First-principles data

1. RuAl(110) (clean surface), surface Ru atom (bonded to 6 Al and 4 Ru, and to F of the adsorbate; level with the adsorbate-free surface's top heavy atom; one of 2 alike) beside reacted SiF4 (split into F3Si (on Ru) and F (on Al and Ru)), adsorbed at a surface density of 1.00 × 10¹⁴ per cm²: PBEsol ΔSCF on r2SCAN+rVV10 geometries (remark: its lab check passed, but had no case like this; other products may be lower) Ru 3d5/2 relative binding energy (substrate line set to zero) -0.12 eV